Calculated properties

Cd8S5Se3 [P3m1], Al dopant on a Cd site (Al_{Cd}) (site 7 of 8), doped with 4.17% aluminum; r²SCAN; a-axis length 4.222 angstrom; lattice parameter c 27.56 angstrom; ⟨dNN⟩ (dopant site, 4-fold coordination) 2.422 angstrom; relative change in mean atomic volume -0.215 %
ZnSc2Se4 spinel; GGA-PBE (remark: doubtful: it includes the strain energy of another functional's geometry); ΔHf -1.40 eV atom⁻¹
Rh2O3 [R-3c]; r²SCAN; calculated VBM–CBM gap 0.99 eV [measured: band gap 1.4 eV (I)]
VSnTe4 [P2/m], neutral missing vanadium atom (Va_{V}), vs. pure elements, 24 atoms/cell; MACE-MPA-0 (machine-learned potential) (remark: doubtful: it includes the strain energy of another functional's geometry); ΔEf 1.77 eV